Calculated properties

Task: estimate the r²SCAN on HSE06 geometries result for a Ru_i center in 4H-SiC (4H polytype, charge +1, spin 1/2, about Cs symmetry, nucleus: Si with 4 C at 1.88 Å, 3.76 Å from the atom with the most spin).
Answer: Voronoi spin population of the atom 0.023 electrons

Q: What does PBEsol on HSE06 geometries give for Lu on Hf's site next to Ti on Hf's site in monoclinic HfO2 (P21/c) (charge +1, spin 1, about C1 symmetry, nucleus: Lu with 7 O at 2.14 to 2.30 Å, part of the defect, 3.88 Å from the atom with the most spin)?
A: The Voronoi spin population of the atom is 0.013 electrons.